Task: estimate the r2SCAN+D3(BJ) result for TeS2 [#19].
Answer: E_form 0.09 eV/atom

Task: estimate the optB86b-vdW result for the Np-Al-Ga compound NpAlGa [#191] (+3.6% biaxial strain in (0001), no Poisson relaxation).
Answer: magnetic moment 1.23 μ_B/atom

Task: estimate the HSE06 result for YAuOTe [#67].
Answer: volume 20.9 Å³/atom

Task: estimate the GGA-PBEsol result for Hg4SSeTe2 [#12].
Answer: volume 24.4 Å³/atom

Task: estimate the HSEsol result for CoPd [Pnma].
Answer: magnetic moment 1.26 μ_B/atom
Experiment gives CoPd (phase not stated) a saturation moment per atom of 1.16 μB.

Task: estimate the r²SCAN result for Ag2GeSTe2 [#36] (uniaxial [100] strain of +0.8%).
Answer: median ħω of optical transitions 2.926 eV, elastic strain energy 0.168 meV/atom and tension-positive uniaxial stress 0.255 GPa

Task: estimate the HSE06 result for calcium lanthanum palladium silicide (CaLaPd2Si4) [#38].
Answer: volume 19.1 Å³/atom

Task: estimate the LAK result for Zn3Se2Te [#119] (uniaxial [100] strain of +3%).
Answer: hole effective mass (harmonic mean over directions) 0.298 m_e, median ħω of optical transitions 5.493 eV, elastic strain energy 5.814 meV/atom and tension-positive uniaxial stress 2.239 GPa

Q: What does rVV10 give for C8H18As2O4 [#12] (under 1 GPa pressure)?
A: The electron effective mass is 4.11 m_e.

Q: What does HSE06 give for rubidium zirconium titanium antimonide (Rb4ZrTiSb4) [#23]?
A: The theoretical lowest direct band-gap energy E_dir is 0.726 eV, the arithmetic mean of the Voigt and Reuss shear moduli is 6.64 GPa, the Young's modulus (Voigt–Reuss–Hill average) is 17.56 GPa, the ν_H is 0.323, the polycrystalline longitudinal sound velocity is 2.591 km/s and the aggregate shear-wave velocity V_S is 1.325 km/s.

Task: estimate the GGA-PBEsol result for Cs2Ca2PAs [#99].
Answer: cell parameter a 5.081 angstrom, unit-cell edge length c 8.055 angstrom, D_calc 3.609 g/cm3 and average nearest-neighbor distance ⟨d_NN⟩ 3.140 angstrom

Q: What does LDA give for the Ti-Pt-Co compound TiPtCo2 [#11]?
A: The magnetic moment is 0.47 μ_B/atom.

Task: estimate the HSE06 result for scandium indium aluminum antimonide (ScIn2Al2Sb5) [#160].
Answer: theoretical lowest direct band-gap energy E_dir 1.021 eV

Task: estimate the PET-OMat-S (machine-learned potential) result for the Zr-Ag-Ni-In compound Zr2AgNi3In2 [#115].
Answer: volume 16.7 Å³/atom

Q: What does r²SCAN give for Mn2Rh3Ge [P-3m1]?
A: The polycrystalline longitudinal sound velocity is 5.734 km/s, the aggregate shear-wave velocity V_S is 3.128 km/s and the Debye temperature from elastic constants is 433.1 K.

Task: estimate the vdW-DF-C09 result for ZrSeTe [P3m1] (remark: doubtful: it includes the strain energy of another functional's geometry).
Answer: energy difference ΔE with respect to the P21/m ordered configuration -10.60 meV/atom

Task: estimate the MACE-MPA-0 (machine-learned potential) result for CdTlSbS [#160].
Answer: stiffness matrix element C44 11.51 GPa, ν_H 0.361, polycrystalline longitudinal sound velocity 3.036 km/s, aggregate shear-wave velocity V_S 1.417 km/s and Debye temperature from elastic constants 148.8 K

Task: estimate the optB88-vdW result for In5Ga3As8 [Pmm2] (Pmm2 order with 54% unlike pairs) (remark: doubtful: it includes the strain energy of another functional's geometry).
Answer: E_form -0.25 eV/atom

Task: estimate the HSE12s result for a free-standing 2D crystal of magnesium chloride (MgCl2).
Answer: theoretical electronic band gap 7.67 eV

Q: What does r²SCAN give for the Zr-Nb-Ga compound ZrNbGa4 [#191]?
A: The D_calc is 7.679 g/cm3, the average nearest-neighbor distance ⟨d_NN⟩ is 2.678 angstrom, the cell parameter a is 4.416 angstrom, the unit-cell edge length c is 5.928 angstrom and the ⟨d⟩ from the Nb site to its 14 NNs is 2.915 angstrom.

Task: estimate the optB88-vdW result for lead oxide (Pb3O4) [#55] (+1% axial strain along [100] at fixed cross-section).
Answer: hole effective mass (harmonic mean over directions) 0.591 m_e

Task: estimate the rev-vdW-DF2 result for copper nitride (CuN2) [#166] (remark: without LO-TO splitting).
Answer: ω_max(Γ) 339 cm⁻¹

Task: estimate the MS0 result for In3AlN2As2 [P3m1].
Answer: volume 20.0 Å³/atom

Task: estimate the GGA-PBEsol result for Y4HfZr3O14 [R-3m] (+3% biaxial strain in the (0001) plane).
Answer: volume 13.4 Å³/atom